At the PBEsol on HSE06 geometries level, ruthenium on the aluminum site in w-aluminum nitride (charge -2, spin 3/2, about C3v symmetry, nucleus: Ru with 4 N at 2.16 to 2.21 Å, part of the defect and with the most spin) (remark: transition-metal guests' couplings missed their lab check; the orbital term is left out, and may be large) shows a one third of the trace of the ¹⁰¹Ru hyperfine tensor of 25.7 MHz and a dipolar hyperfine coupling T of ruthenium-101 (A∥ = a_iso + 2T) of -2.82 MHz.
At the ωB97M-V//ωB97X-D3(BJ) level, the gas-phase abstraction Si(CH3)3(N(CH3)2) + CF3 → Si(CH2)(CH3)2(N(CH3)2) + CHF3 shows an Eckart tunnelling factor κ at 100 °C for the highest TS of 7.7, an Eckart tunnelling factor κ at 200 °C for the highest TS of 3.5, an Eckart tunnelling factor κ at 300 °C for the highest TS of 2.4 and an Eckart tunnelling factor κ at 400 °C for the highest TS of 1.9.
At the harmonic transition-state theory on RPBE//rev-vdW-DF2 level, N2H4* + Cl* → NH2NH* + HCl* on Rh(100) (remark: only an estimate, as no saddle converged; a reactant or product has no intact minimum) shows a base-10 logarithm of the per-site forward rate constant in s⁻¹ at 200 °C and unit coverages of -1.0, a base-10 logarithm of the per-site forward rate constant in s⁻¹ at 300 °C and unit coverages of 1.5 and a base-10 logarithm of the per-site forward rate constant in s⁻¹ at 400 °C and unit coverages of 3.2.
According to RPBE//rev-vdW-DF2, the reaction Mo(N(CH3)2)4(g) + 2 CH3CH2I(g) → Mo(s) + HN(CH3)2(g) + 2 CH2CHI(g) + 2 C2H6(g) + 2 CH2NH(g) + NH3(g) (remark: this method missed its lab check, putting depositions too far uphill) has a reaction energy without zero-point or thermal corrections of 0.98 eV, a Gibbs free energy of reaction at 200 °C and 1 bar partial pressure of each gas of -3.04 eV, a Gibbs free energy of reaction at 300 °C and 1 bar partial pressure of each gas of -3.81 eV and a Gibbs free energy of reaction at 400 °C and 1 bar partial pressure of each gas of -4.57 eV.
According to harmonic transition-state theory on RPBE//rev-vdW-DF2, the reaction MoOCl3* → MoOCl2* + Cl* on Si-terminated Mo5Si3(110) (remark: a bond is so stretched that an adsorbate may be little more than its pieces; the barrier may be too low, as DFT didn't follow the whole path) has a log₁₀ of the forward rate constant kf (s⁻¹) at 200 °C of 10.9, a log₁₀ of the forward rate constant kf (s⁻¹) at 300 °C of 11.2 and a log₁₀ of the forward rate constant kf (s⁻¹) at 400 °C of 11.4.
At the r2SCAN+rVV10 level, a gain peak (mostly the bend of OH bonded to two Al and Ti; the higher in wavenumber of 2 such) in the infrared difference spectrum (after less before, reacting groups only, field normal to the surface, 20 cm-1 line width) of the step O-SiMe3* + TiCl4 → O-TiCl3* + SiMe3Cl (earlier: SiMe3(NMe2) binds at O-H and loses NMe2 as HNMe2) on hydroxylated alpha-Al2O3 (0001) carrying 15.3 × 10¹⁴ bridging OH/cm² (A_cell = 1.4 nm²) (remark: not checked against measurements; the product may have lower forms) shows an IR band strength gained per cell, quoted for a single line with the same peak height of 4.1 km/mol.
At the r²SCAN level, an O atom (bonded to 3 In; to 4 In without the defect; 3.61 Å from the defect) at an O vacancy holding one H (charge +1; as H on metal; the missing O was bonded to 3 In; nearest metals In at 2.1 Å, In at 2.2 Å, In at 2.3 Å, In at 3.1 Å and In at 3.2 Å) in a-In2O3 (remark: such values missed their lab check; a learned potential made the glass) shows a C_Q(¹⁷O) of -3.21 MHz and a quadrupolar asymmetry parameter ηQ of 0.63.
According to transition-state theory with Eckart tunneling on ωB97M-V//ωB97X-D3(BJ), the protolytic elimination of HCl from WOCl4 + CH3SH to form WO(CH3S)Cl3 in the gas phase (remark: this method missed its lab check on rates) has a log10(k∞/cm³ molecule⁻¹ s⁻¹) at 100 °C of -17.8, a log10(k∞/cm³ molecule⁻¹ s⁻¹) at 200 °C of -17.1, a log10(k∞/cm³ molecule⁻¹ s⁻¹) at 300 °C of -16.6 and a log10(k∞/cm³ molecule⁻¹ s⁻¹) at 400 °C of -16.2.
At the PBEsol ΔSCF on HSE06 geometries level, a Si atom (bonded to 3 O at 1.63 to 1.65 Å and 1 Si at 2.47 Å; 1.4 Å from the defect's centre; 5.9 Å into the amorphous SiO2 from the other interface) at an O vacancy (charge 0; 5.6 Å into the amorphous SiO2 from the interface) in a stack of SiO2 on (001)-oriented Si0.75Ge0.25 strained to match the silicon lattice (remark: atoms' shifts narrowly missed their lab check; one small model of the interface; the alloy is an ordered stand-in; the frozen core made Si's shifts 12% too large in test molecules; includes this model's interface dipole) shows a ΔBE(Si 2p) vs. the interior average of defect-free Si0.75Ge0.25 of 3.33 eV, an initial-state component of the Si 2p binding-energy shift, referenced to the average peak position inside the pristine Si0.75Ge0.25 of 1.45 eV and a screening part of ΔBE(Si 2p) vs. avg. BE inside defect-free Si0.75Ge0.25 of 1.88 eV.
At the PBEsol level, the band of the antisymmetric Ti-Cl stretch of Cl bonded to Ti (mixed with the bend of OH bonded to Hf and Ti; skeletal bend at Ti bonded to three Cl and two O; the lower in wavenumber of 2 such; one mode per cell) at the reacting site after the step Hf-O-H* + TiCl4 → Hf-O-TiCl3* + HCl (earlier: HfCl4 binds at O-H and loses Cl as HCl, then H2O replaces the grafted group's Cl with OH, releasing HCl (three times)) on OH-terminated α-cristobalite SiO2(101) with 4.9 single Si-OH groups per nm² (A_cell = 1.6 nm²) (remark: not checked against measurements; the product may have lower forms) shows an infrared intensity per cell for polarization perpendicular to the surface of 6.2 km/mol.
According to r²SCAN, diffusion of the interstitial C along the coincidence interface of RhAl(110) with O-terminated α-quartz SiO2(0001) (matched at 10:6 surface cells, rotated by 0°, SiO2 strained by 0.9% and -1.1%) (remark: this method missed its lab check; an idealized interface; metastable, as the host can rebuild around the defect) has an energy change on moving the defect from bulk RhAl to the boundary (negative if energetically favourable) of -4.10 eV.
At the transition-state theory on RPBE with r2SCAN+rVV10's prefactor level, a lone Fe adatom at a square-microfaceted A step on Ag(111) (remark: the same calculation in r2SCAN+rVV10 missed its lab check on barriers) shows a Γ_edge per path for hops along the step foot at 25 °C of 1.1e+07 s⁻¹, a Γ_edge per path for hops along the step foot at 100 °C of 1.4e+08 s⁻¹, a Γ_edge per path for hops along the step foot at 250 °C of 2.6e+09 s⁻¹ and a Γ_edge per path for hops along the step foot at 400 °C of 1.3e+10 s⁻¹.
According to PBEsol on HSE06 geometries, germanium on the gallium site paired with manganese on the gallium site in wurtzite gallium(III) nitride (charge 0, spin 5/2, about C1 symmetry, nucleus: Ga with 4 N at 1.91 to 1.96 Å, 3.18 Å from the atom with the most spin, the higher in isotropic coupling's size of 2 such) (remark: the isotropic part lacks core polarization) has an A_iso(⁶⁹Ga) of 11.9 MHz and an axial hyperfine coupling constant b of ⁶⁹Ga (with A∥ = a + 2b) of 0.69 MHz.
According to r2SCAN+rVV10, an unsupported 8-cation-layer Hf0.5Zr0.5O2 (001) slab cleaved from the tetragonal P42/nmc phase (orientation referred to a 3.6 Å × 3.6 Å × 5.2 Å cell, cation planes alternately Hf and Zr, 2 surface O per 26 Å² on each face replaced with 2 F apiece) (remark: not checked against measurements; it may have no barrier to the lower form; only metastable) has a ⟨q_Bader⟩ of cations in cation layer 1 (numbered from the higher-E_vac side) of 2.71 e, a ⟨q_Bader⟩ of cations in cation layer 2 (numbered from the higher-E_vac side) of 2.69 e, a ⟨q_Bader⟩ of cations in cation layer 3 (numbered from the higher-E_vac side) of 2.68 e, a ⟨q_Bader⟩ of cations in cation layer 4 (numbered from the higher-E_vac side) of 2.68 e, a ⟨q_Bader⟩ of cations in cation layer 5 (numbered from the higher-E_vac side) of 2.68 e and a ⟨q_Bader⟩ of cations in cation layer 6 (numbered from the higher-E_vac side) of 2.68 e.
At the HSE06 on r2SCAN geometries level, an O atom (bonded to 1 In, 1 Ga and 1 Zn at 1.78 to 2.09 Å) in non-crystalline In–Ga–Zn oxide with [In]:[Ga]:[Zn] = 2:3:1 (defect-free, melt-quenched sample 8) (remark: such values missed their lab check; a learned potential made the glass) shows a C_Q(¹⁷O) of 4.39 MHz.
At the PBEsol level, grain boundary diffusion of Zr along the Σ3(111)[1-10] symmetric tilt boundary of fcc Al (remark: the same calculation in r2SCAN missed its lab check) shows an energy of Zr in the substitutional position above its ground-state configuration there of 0.00 eV and a relative stability of the Zr_Al–V_Al pair (energy above the most stable Zr state there) of 0.60 eV.